DFT results

Formula & Case & Method & Remark & Adsorption energy before reaction (negative if bound) [eV] & Reaction energy (from the separated reactants to the product, at the best site found) [eV] \\
\hline
Si(111), with one F on each top Si atom & etch step (*Si)2SiF2 + HF(g) → (*Si)SiF3 + *SiH (HF breaking the Si-Si back bond; once the site has reacted with 1 F2), 1.15 nm² cell & rev-vdW-DF2//r2SCAN+rVV10 & not checked against measurements; an adsorbed atom starts beneath the surface & -0.15 & -1.08 \\